formula	space group	case	observed	functional	remark	result
vacancy-ordered double perovskite rubidium hexachlorotitanate	Fm3̄m	-	formation enthalpy = -1767 kJ/mol	DFT (r2SCAN)	doubtful: it includes the strain energy of another functional's geometry	energy of formation -2.12 eV per atom
Tl₂CdSnTe₄	I4̄2m	under uniaxial strain of +1.5% in the [110] direction, other dimensions fixed	-	DFT (LDA)	-	hole mass (harmonic mean over directions) 0.471 m_e
Fe₅Pt₃	Cmmm	-	-	DFT-PBEsol	-	net moment 1.93 μB per atom
PVC₂	P6₃mc	-	-	PBE+D3(BJ)	-	volume 10.3 Å³ per atom